First-principles data

Task: estimate the DFT-r2SCAN result for Ca(HSeO₃)₂·H₂O [P1̄].
Answer: vib. free energy (50 K) 135 meV per atom, vib. free energy (100 K) 133 meV per atom, vib. free energy (200 K) 124 meV per atom, vib. free energy (298 K) 109 meV per atom, vib. free energy (600 K) 34 meV per atom and vib. free energy (1000 K) -112 meV per atom

Q: What does DFT-r2SCAN give for Ba₃CaIr₂O₉ [P3̄m1]?
A: The vib. free energy (50 K) is 55 meV per atom, the vib. free energy (100 K) is 52 meV per atom, the vib. free energy (200 K) is 40 meV per atom, the vib. free energy (298 K) is 18 meV per atom, the vib. free energy (600 K) is -85 meV per atom and the vib. free energy (1000 K) is -278 meV per atom.

Q: What does r2SCAN+U give for Cr₂O(PO₄) [C2/c]?
A: The vib. free energy (50 K) is 87 meV per atom, the vib. free energy (100 K) is 86 meV per atom, the vib. free energy (200 K) is 79 meV per atom, the vib. free energy (298 K) is 66 meV per atom, the vib. free energy (600 K) is -5 meV per atom and the vib. free energy (1000 K) is -153 meV per atom.

Q: What does DFT-r2SCAN give for CrB-type VB [Cmcm]?
A: The vib. free energy (50 K) is 89 meV per atom, the vib. free energy (100 K) is 89 meV per atom, the vib. free energy (200 K) is 85 meV per atom, the vib. free energy (298 K) is 76 meV per atom, the vib. free energy (600 K) is 18 meV per atom and the vib. free energy (1000 K) is -113 meV per atom.

Q: What does DFT-r2SCAN give for YCoGe [Pnma]?
A: The vib. free energy (50 K) is 30 meV per atom, the vib. free energy (100 K) is 27 meV per atom, the vib. free energy (200 K) is 8 meV per atom, the vib. free energy (298 K) is -21 meV per atom, the vib. free energy (600 K) is -153 meV per atom and the vib. free energy (1000 K) is -389 meV per atom.

Task: estimate the DFT-r2SCAN result for La3InS6 [P21212].
Answer: vib. free energy (50 K) 32 meV per atom, vib. free energy (100 K) 28 meV per atom, vib. free energy (200 K) 9 meV per atom, vib. free energy (298 K) -20 meV per atom, vib. free energy (600 K) -153 meV per atom and vib. free energy (1000 K) -388 meV per atom

Task: estimate the DFT-r2SCAN result for double perovskite Sr₂EuRuO₆.
Answer: vib. free energy (50 K) 54 meV per atom, vib. free energy (100 K) 52 meV per atom, vib. free energy (200 K) 40 meV per atom, vib. free energy (298 K) 19 meV per atom, vib. free energy (600 K) -82 meV per atom and vib. free energy (1000 K) -274 meV per atom

Q: What does DFT-r2SCAN give for KLaPdO₃ [C2/m]?
A: The vib. free energy (50 K) is 47 meV per atom, the vib. free energy (100 K) is 45 meV per atom, the vib. free energy (200 K) is 31 meV per atom, the vib. free energy (298 K) is 8 meV per atom, the vib. free energy (600 K) is -102 meV per atom and the vib. free energy (1000 K) is -306 meV per atom.

Q: What does DFT-r2SCAN give for β-Y₂Si₂O₇ [C2/m]?
A: The vib. free energy (50 K) is 84 meV per atom, the vib. free energy (100 K) is 83 meV per atom, the vib. free energy (200 K) is 75 meV per atom, the vib. free energy (298 K) is 61 meV per atom, the vib. free energy (600 K) is -14 meV per atom and the vib. free energy (1000 K) is -167 meV per atom.

Task: estimate the DFT-r2SCAN result for KAu(IO3)4 [C2].
Answer: vib. free energy (50 K) 61 meV per atom, vib. free energy (100 K) 58 meV per atom, vib. free energy (200 K) 43 meV per atom, vib. free energy (298 K) 20 meV per atom, vib. free energy (600 K) -85 meV per atom and vib. free energy (1000 K) -281 meV per atom

Task: estimate the r2SCAN+rVV10 result for Rb₂AgBr₃ [Pnma].
Answer: vib. free energy (50 K) 13 meV per atom, vib. free energy (100 K) 2 meV per atom, vib. free energy (200 K) -33 meV per atom, vib. free energy (298 K) -81 meV per atom, vib. free energy (600 K) -273 meV per atom and vib. free energy (1000 K) -587 meV per atom

Task: estimate the r2SCAN+rVV10 result for SnClF [Pnma].
Answer: vib. free energy (50 K) 28 meV per atom, vib. free energy (100 K) 23 meV per atom, vib. free energy (200 K) -1 meV per atom, vib. free energy (298 K) -35 meV per atom, vib. free energy (600 K) -183 meV per atom and vib. free energy (1000 K) -438 meV per atom

Q: What does DFT-r2SCAN give for FeSeS [P21/c]?
A: The vib. free energy (50 K) is 50 meV per atom, the vib. free energy (100 K) is 49 meV per atom, the vib. free energy (200 K) is 39 meV per atom, the vib. free energy (298 K) is 21 meV per atom, the vib. free energy (600 K) is -74 meV per atom and the vib. free energy (1000 K) is -259 meV per atom.

Q: What does DFT-r2SCAN give for Y2(CN2)3 [C2/m]?
A: The vib. free energy (50 K) is 110 meV per atom, the vib. free energy (100 K) is 108 meV per atom, the vib. free energy (200 K) is 101 meV per atom, the vib. free energy (298 K) is 87 meV per atom, the vib. free energy (600 K) is 14 meV per atom and the vib. free energy (1000 K) is -132 meV per atom.

Task: estimate the DFT-r2SCAN result for Cu₂ZnSnSe₃S [P1].
Answer: vib. free energy (50 K) 28 meV per atom, vib. free energy (100 K) 23 meV per atom, vib. free energy (200 K) 1 meV per atom, vib. free energy (298 K) -32 meV per atom, vib. free energy (600 K) -176 meV per atom and vib. free energy (1000 K) -426 meV per atom

Task: estimate the r2SCAN+U result for NiF₃ [R3̄].
Answer: vib. free energy (50 K) 62 meV per atom, vib. free energy (100 K) 61 meV per atom, vib. free energy (200 K) 52 meV per atom, vib. free energy (298 K) 36 meV per atom, vib. free energy (600 K) -51 meV per atom and vib. free energy (1000 K) -223 meV per atom

Task: estimate the DFT-r2SCAN result for Ba₃Te₂O₉ [R3̄c].
Answer: vib. free energy (50 K) 59 meV per atom, vib. free energy (100 K) 56 meV per atom, vib. free energy (200 K) 43 meV per atom, vib. free energy (298 K) 21 meV per atom, vib. free energy (600 K) -82 meV per atom and vib. free energy (1000 K) -274 meV per atom

Q: What does DFT-r2SCAN give for BaSn₂O₃ [C2]?
A: The vib. free energy (50 K) is 45 meV per atom, the vib. free energy (100 K) is 40 meV per atom, the vib. free energy (200 K) is 22 meV per atom, the vib. free energy (298 K) is -5 meV per atom, the vib. free energy (600 K) is -129 meV per atom and the vib. free energy (1000 K) is -351 meV per atom.

Task: estimate the DFT-r2SCAN result for columbite CuNb₂O₆.
Answer: vib. free energy (50 K) 69 meV per atom, vib. free energy (100 K) 68 meV per atom, vib. free energy (200 K) 60 meV per atom, vib. free energy (298 K) 45 meV per atom, vib. free energy (600 K) -38 meV per atom and vib. free energy (1000 K) -203 meV per atom

Task: estimate the r2SCAN+rVV10 result for Hg₃AsSe₄I [P6₃mc].
Answer: vib. free energy (50 K) 18 meV per atom, vib. free energy (100 K) 9 meV per atom, vib. free energy (200 K) -24 meV per atom, vib. free energy (298 K) -68 meV per atom, vib. free energy (600 K) -246 meV per atom and vib. free energy (1000 K) -543 meV per atom

Q: What does DFT-r2SCAN give for Sc3Cu4Si4 [Immm]?
A: The vib. free energy (50 K) is 42 meV per atom, the vib. free energy (100 K) is 40 meV per atom, the vib. free energy (200 K) is 27 meV per atom, the vib. free energy (298 K) is 5 meV per atom, the vib. free energy (600 K) is -105 meV per atom and the vib. free energy (1000 K) is -310 meV per atom.

Task: estimate the DFT-r2SCAN result for NbPt₂ [Immm].
Answer: vib. free energy (50 K) 25 meV per atom, vib. free energy (100 K) 21 meV per atom, vib. free energy (200 K) -1 meV per atom, vib. free energy (298 K) -34 meV per atom, vib. free energy (600 K) -180 meV per atom and vib. free energy (1000 K) -432 meV per atom

Q: What does DFT-r2SCAN give for BaLa₂(Te₃O₈)(TeO₃)₂ [C2/c]?
A: The vib. free energy (50 K) is 57 meV per atom, the vib. free energy (100 K) is 54 meV per atom, the vib. free energy (200 K) is 39 meV per atom, the vib. free energy (298 K) is 17 meV per atom, the vib. free energy (600 K) is -90 meV per atom and the vib. free energy (1000 K) is -288 meV per atom.

Task: estimate the DFT-r2SCAN result for Gd3AlO6 [Cmc21].
Answer: vib. free energy (50 K) 63 meV per atom, vib. free energy (100 K) 62 meV per atom, vib. free energy (200 K) 52 meV per atom, vib. free energy (298 K) 34 meV per atom, vib. free energy (600 K) -57 meV per atom and vib. free energy (1000 K) -233 meV per atom

Q: What does DFT-r2SCAN give for skutterudite Sn₃Ir₂Se₃?
A: The vib. free energy (50 K) is 28 meV per atom, the vib. free energy (100 K) is 24 meV per atom, the vib. free energy (200 K) is 5 meV per atom, the vib. free energy (298 K) is -26 meV per atom, the vib. free energy (600 K) is -165 meV per atom and the vib. free energy (1000 K) is -407 meV per atom.

Q: What does DFT-r2SCAN give for RbLiS [P4/nmm]?
A: The vib. free energy (50 K) is 35 meV per atom, the vib. free energy (100 K) is 30 meV per atom, the vib. free energy (200 K) is 12 meV per atom, the vib. free energy (298 K) is -18 meV per atom, the vib. free energy (600 K) is -149 meV per atom and the vib. free energy (1000 K) is -383 meV per atom.

Task: estimate the DFT-r2SCAN result for MgTa₂O₆ [P321].
Answer: vib. free energy (50 K) 73 meV per atom, vib. free energy (100 K) 72 meV per atom, vib. free energy (200 K) 64 meV per atom, vib. free energy (298 K) 50 meV per atom, vib. free energy (600 K) -28 meV per atom and vib. free energy (1000 K) -186 meV per atom

Q: What does DFT-r2SCAN give for LiYSiO₄ [P2₁/c]?
A: The vib. free energy (50 K) is 83 meV per atom, the vib. free energy (100 K) is 82 meV per atom, the vib. free energy (200 K) is 75 meV per atom, the vib. free energy (298 K) is 63 meV per atom, the vib. free energy (600 K) is -9 meV per atom and the vib. free energy (1000 K) is -157 meV per atom.

Q: What does DFT-r2SCAN give for GaTi₄N₃ [P6₃/mmc]?
A: The vib. free energy (50 K) is 69 meV per atom, the vib. free energy (100 K) is 68 meV per atom, the vib. free energy (200 K) is 61 meV per atom, the vib. free energy (298 K) is 46 meV per atom, the vib. free energy (600 K) is -33 meV per atom and the vib. free energy (1000 K) is -193 meV per atom.

Task: estimate the DFT-r2SCAN result for ZnInF₅ [C2/c].
Answer: vib. free energy (50 K) 47 meV per atom, vib. free energy (100 K) 44 meV per atom, vib. free energy (200 K) 30 meV per atom, vib. free energy (298 K) 6 meV per atom, vib. free energy (600 K) -105 meV per atom and vib. free energy (1000 K) -311 meV per atom

Task: estimate the DFT-r2SCAN result for MnZrS₃ [P2₁/m].
Answer: vib. free energy (50 K) 39 meV per atom, vib. free energy (100 K) 37 meV per atom, vib. free energy (200 K) 23 meV per atom, vib. free energy (298 K) -1 meV per atom, vib. free energy (600 K) -116 meV per atom and vib. free energy (1000 K) -327 meV per atom

Task: estimate the DFT-r2SCAN result for BaMgGe [P4/nmm].
Answer: vib. free energy (50 K) 25 meV per atom, vib. free energy (100 K) 19 meV per atom, vib. free energy (200 K) -4 meV per atom, vib. free energy (298 K) -39 meV per atom, vib. free energy (600 K) -191 meV per atom and vib. free energy (1000 K) -451 meV per atom